Crystal	Space group	Case	Theory	⟨v_F⟩ [×10⁵ m/s]
cubic Laves phase LaNi2	-	structure optimized with r2SCAN	DFT (r2SCAN)	4.34
hexagonal ScRu6P4	P-6m2	structure optimized with r2SCAN	DFT (r2SCAN)	3.87